Computed values

Q: What does DFT (LDA) give for Hg4SeS2Te in Pm, #6?
A: The average volume per atom is 27.8 Å3/atom.

Task: estimate the DFT-r2SCAN result for Zn3HgSeTe3 in Pmm2, #25 ([100]–[010] shear strain: +1.12%).
Answer: strain energy 0.158 meV atom⁻¹ and shear stress τ 0.159 GPa

Q: What does N12 give for silver thallium sulfide (AgTlS) in P-6m2, #187?
A: The ΔH_f is -0.12 eV atom⁻¹.
As measured, AgTlS (phase not stated) has a formation enthalpy of -72.9 kJ/mol (298 K, EMF).

Task: estimate the DFT-HSE06 result for scandium indium sulfide (ScInS2) in R-3m, #166.
Answer: average volume per atom 22.8 Å3/atom